Computed values

At the r²SCAN+rVV10 level, Y8Ge3Te5 (R-3m) shows an abs. cross section per particle volume (small sphere in water, 400–700 nm) of 14 μm²/μm³ and an abs. cross section per particle volume (small sphere in water, 700–1350 nm) of 5.2 μm²/μm³. According to r2SCAN, La2Pd3GeSi4 (P-4m2) has a mean atoms-in-molecules (AIM) basin volume for La of 20.9 Å^3, a mean atoms-in-molecules (AIM) basin volume for Pd of 20.4 Å^3, a mean atoms-in-molecules (AIM) basin volume for Ge of 18.9 Å^3 and a mean atoms-in-molecules (AIM) basin volume for Si of 15.9 Å^3. At the r2SCAN level, RbAlMo2O8 (P-3m1) shows an occupation n_4p per Rb atom of 6.0, a band center ε_4p − E_VBM of occupied Rb states of -8.06 eV, an occupation n_3p per Al atom of 0.6, a band center ε_3p − E_VBM of occupied Al states of -4.40 eV, an occupation n_4d per Mo atom of 3.4 and a band center ε_4d − E_VBM of occupied Mo states of -3.68 eV. At the r²SCAN+rVV10 level, SrZnCl4 (I41/a) shows an elastic constant C16 of 4.4 GPa. At the r2SCAN level, CsRh2O4 (Pmmn) shows a N_4d(E_F) of Rh in states/(eV·Rh atom) of 1.15 and a N_2p(E_F) of O in states/(eV·O atom) of 0.36. According to r²SCAN+rVV10, KTaOI4 (C2) has a conduction-band effective mass of 1.40 mₑ. At the r2SCAN level, IrAg2Zn8 (Immm) shows a formation enthalpy of -0.09 eV/atom. According to r2SCAN, Na3Al2(PO4)2F3 (Cmc21) has a calculated E_g^dir of 5.63 eV. At the r2SCAN level, SrCuSbS3 (P21/m) shows a mean Bader charge on strontium atoms of 1.53 e, a mean Bader charge on copper atoms of 0.42 e, a mean Bader charge on antimony atoms of 1.33 e and a mean Bader charge on sulfur atoms of -1.09 e. According to r²SCAN+U, tetragonal Ruddlesden–Popper La4Ni3O10 has a ρλ product along the least favorable axis of 575 ×10⁻¹⁶ Ω m² and a transport spin polarization P_t of 100 %. At the r2SCAN level, RbAuF6 (R-3) shows a B/G of 1.94, a longitudinal speed of sound of 2.43 km/s, a transverse sound velocity of 1.34 km/s, a mean sound speed of 1.50 km/s, a Debye temperature of 177 K and a κ_ph,min of 0.45 W/(m·K). At the r²SCAN+U level, KCeF4 (Pnma) shows an occupation n_2p per F atom of 5.6 and a band center ε_2p − E_VBM of occupied F states of -5.26 eV. According to r2SCAN, Y6CoRh (Pmn21) has a mean Bader charge on yttrium atoms of 0.94 e, a mean Bader charge on cobalt atoms of -2.72 e and a mean Bader charge on rhodium atoms of -2.89 e. At the r2SCAN level, Pd8AuBi2 (Imm2) shows a reflectance at a wavelength of 450 nm of 54 %, a reflectance at a wavelength of 550 nm of 59 %, a reflectance at a wavelength of 633 nm of 62 % and a reflectance at a wavelength of 650 nm of 62 %. According to r2SCAN, ScHfW4 (F-43m) has a N(E_F) with SOC of 0.58 per eV per atom and a cohesive energy E_c including the spin-orbit interaction of 6.77 eV/atom. At the r2SCAN level, Zr2Ru5GaB2 (P4/mbm) shows a mean ε2 over 800–2500 nm (interband only, no Drude term) of 29. According to r2SCAN, Hf2Ti2N3 (C2/m) has an imaginary part of the interband dielectric function at 3 eV of 13 and an imaginary part of the interband dielectric function at 5 eV of 4.8. At the r2SCAN level, Mg5InGa (P4/mmm) shows a mean Bader charge on magnesium atoms of 1.11 e, a mean Bader charge on indium atoms of -2.46 e and a mean Bader charge on gallium atoms of -3.10 e. At the r2SCAN level, TiTa2Nb6 (C2/m) shows a bulk elastic modulus of 173 GPa. According to r²SCAN+rVV10, Ba6AuP2 (C2/m) has a N_5d(E_F) of Ba in states/(eV·Ba atom) of 0.41, a N_5d(E_F) of Au in states/(eV·Au atom) of 0.010 and a N_3p(E_F) of P in states/(eV·P atom) of 0.11. According to r²SCAN+rVV10, LiAg5Br8 (I-4) has a L* of 30, a CIELAB red-green coordinate a* of -7, a color parameter b* of -8 and a C*_ab of 11. At the r2SCAN level, VRuRhGa (F-43m) shows a real part of the dielectric constant at a wavelength of 633 nm of 15 and an ε_2 at 633 nm of 33. At the r2SCAN level, NiPd2 (I4/mmm) shows an elastic constant C11 of 284 GPa, an elastic constant C12 of 118 GPa, an elastic constant C13 of 165 GPa, an elastic constant C33 of 232 GPa, an elastic constant C44 of 107 GPa and an elastic constant C66 of 61.1 GPa. At the r2SCAN level, Pu3Ga4Al7 (C2/m) shows a V/N of 18.9 A^3/atom. According to r2SCAN, Mg2Co5NiB2 (P4/mbm) has a mean Bader charge on magnesium atoms of 1.61 e, a mean Bader charge on cobalt atoms of -0.35 e, a mean Bader charge on nickel atoms of -0.30 e and a mean Bader charge on boron atoms of -0.60 e. According to r2SCAN, TiFeAs (Pnma) has a V_zz at the As nucleus of 3.20 ×10²¹ V/m², a η of the EFG at As of 0.20, an As NQCC (absolute value) of 24.1 MHz and a highest-frequency As NQR line of 12.1 MHz. At the HSE06 level, C13H22O5 (P-1) shows a calculated E_g^dir of 6.47 eV and a calculated band gap with SOC of 6.42 eV. According to r²SCAN + spin-orbit coupling, Hf2CoPdCu2Al2 (P-4m2) has a cobalt orbital moment m_orb for S ∥ a of 0.072 μB and a local orbital moment on Co for spin quantisation along the c axis of 0.070 μB. According to r2SCAN, V4CoGaC2 (P-6m2) has a magnetization M of 0.00 μ_B/atom. According to r2SCAN, Ta6W3Ru (P21/m) has a mean Bader charge on tantalum atoms of 0.60 e, a mean Bader charge on tungsten atoms of -0.75 e and a mean Bader charge on ruthenium atoms of -1.33 e. According to r²SCAN+U, K8Co3O8 (C2/m) has a mean atoms-in-molecules (AIM) basin volume for K of 21.2 Å^3, a mean atoms-in-molecules (AIM) basin volume for Co of 20.0 Å^3 and a mean atoms-in-molecules (AIM) basin volume for O of 19.6 Å^3. At the r2SCAN level, Zr2TcRu (Fm-3m) shows a real part of the dielectric constant at a wavelength of 633 nm of 18 and an ε_2 at 633 nm of 24.